DFT results

formula	space group	system	functional	density of states N(E) averaged over approximately EF ± 0.4 eV [states/eV per atom]
Pd4LaP2	P4_2/mnm	Te substitutional on P, site fraction 1/8	HSEsol	0.425
Au3Zn	Pm-3m	-	SG4	0.333
W2Mo4RuIr	Pmmm	-	vdW-DF3-opt1	1.060
Al6CuTa	P4/mmm	neutral Cu monovacancy, 32-atom supercell	r2SCAN+SOC	0.489
Ti5Si3O	P6_3/mcm	neutral N interstitial, 36-atom supercell	OFR2	0.506
AlCu4Sr2Ge3	C222	-	DFT (PBEsol)	0.414
Ga2CuSc2	C2/m	neutral Cu monovacancy, 30-atom supercell	DFT (LDA)	0.780
TaSn2PtSe8	Pm	-	r2SCAN+D3(BJ)	0.217